DFT results

Calculations on SrAuS2 (space group R-3m) with HSE06 hybrid DFT yield a mean density of states in a window of roughly ±0.2 eV centred on EF of 1.122 states/eV per atom, an average vF of 1.940 10⁵ m/s, a stiffness matrix element C11 of 21.94 GPa, a stiffness matrix element C12 of 33.16 GPa, a stiffness matrix element C13 of 30.78 GPa and a stiffness matrix element C33 of 53.05 GPa.
Calculations on Au2ZnIn3 (space group Pn-3m) with HSE12s yield a calculated band gap of 0.00 eV.
Calculations on TiNiCu2 (space group P21/m) (biaxially strained by +1% in the (001) plane) with DFT-LDA yield a mean density of states in a window of roughly ±0.2 eV centred on EF of 0.694 states/eV per atom.
With DFT (PBEsol), we obtain for Li2CuPS4 (space group Pc) a calculated band gap of 1.95 eV.